[r2SCAN meta-GGA] Mn3Hf (0001) surface (P3m1): surface energy = 2.00 J/m2
[r2SCAN+rVV10] Ba2CdS3 (Pnma), (210) surface: surface energy = 0.62 J/m2
[r2SCAN meta-GGA] PdLi2 (11-21) surface (P6/mmm): surface energy = 0.79 J/m2
[r2SCAN meta-GGA] Ba4OF6 (2 2 1) surface (P-42m): surface energy = 0.38 J/m2
[r2SCAN+rVV10] BeLi2I4 (0 0 1) surface (I-4): surface energy = 0.27 J/m2
[r2SCAN meta-GGA] ZnKSb (0001) surface (P-6m2): surface energy = 0.38 J/m2
[r2SCAN meta-GGA] Cr2CeSi2C (1 0 2) surface (P4/mmm): surface energy = 1.67 J/m2
[r2SCAN meta-GGA] Sr2SF2 (0001) surface (P-3m1): surface energy = 0.46 J/m2